Computed values

According to r²SCAN, Al2 Be1 O4 (Fd-3m, no. 227) has a theoretical density of 3.71 g/cc and a cohesive energy (E_coh) of 6.37 eV/atom. In the lab, Al2 Be1 O4 (chrysoberyl, Pnma) shows a density of 3.71 g/cm³.
At the PBEsol level, Al2 Ca1 Cu2 Li1 (Cmmm, no. 65) shows a theoretical density of 3.69 g/cc, an energy above the convex hull of competing phases of 19 meV atom⁻¹ and a density of states at the Fermi level of 0.37 per eV per atom.
According to r²SCAN, Ir4 Re3 (P63/m, no. 176) has a theoretical density of 22.03 g/cc, an energy above the convex hull of competing phases of 50 meV atom⁻¹, a cohesive energy (E_coh) of 7.54 eV/atom and a density of states at the Fermi level of 0.72 per eV per atom.
According to r2SCAN+rVV10, B1 Hf2 Te2 Tl1 (P-3m1, no. 164) has a theoretical density of 9.77 g/cc, an energy above the convex hull of competing phases of 136 meV atom⁻¹, a cohesive energy (E_coh) of 5.17 eV/atom and a density of states at the Fermi level of 0.45 per eV per atom.
According to r²SCAN, VW12Pb (P4/nmm) has a theoretical density of 17.44 g/cc, an energy above the convex hull of competing phases of 38 meV atom⁻¹, a cohesive energy (E_coh) of 7.36 eV/atom and a density of states at the Fermi level of 0.37 per eV per atom.
At the r2SCAN+rVV10 level, Br6 Ca1 Th1 (Pmma, no. 51) shows a theoretical density of 5.36 g/cc, an energy above the convex hull of competing phases of 44 meV atom⁻¹ and a cohesive energy (E_coh) of 4.21 eV/atom.
According to r²SCAN, Gd2 H2 O2 Rb1 (P63/mmc, no. 194) has a theoretical density of 6.72 g/cc, a cohesive energy (E_coh) of 4.64 eV/atom and a density of states at the Fermi level of 0.364 per eV per atom.
According to r2SCAN+U, Ga3CrO6 (P21/m) has a theoretical density of 5.64 g/cc and an energy above the convex hull of competing phases of 0 meV atom⁻¹.
According to r²SCAN, B2 Ni13 Th3 (P6/mmm, no. 191) has a theoretical density of 10.47 g/cc, an energy above the convex hull of competing phases of -2 meV atom⁻¹, a cohesive energy (E_coh) of 5.47 eV/atom and a density of states at the Fermi level of 0.63 per eV per atom.
At the r²SCAN level, C2 Hf3 (Fddd, no. 70) shows a theoretical density of 12.45 g/cc, an energy above the convex hull of competing phases of -13 meV atom⁻¹, a cohesive energy (E_coh) of 7.79 eV/atom and a density of states at the Fermi level of 0.27 per eV per atom.
At the r2SCAN+rVV10 level, Ga1 In7 P8 (F-43m, no. 216) shows a theoretical density of 4.70 g/cc, an energy above the convex hull of competing phases of 14 meV atom⁻¹ and a cohesive energy (E_coh) of 3.48 eV/atom.
At the r²SCAN level, Eu3Pt2 (R-3) shows a theoretical density of 10.44 g/cc, an energy above the convex hull of competing phases of -13 meV atom⁻¹, a cohesive energy (E_coh) of 4.53 eV/atom and a density of states at the Fermi level of 0.69 per eV per atom.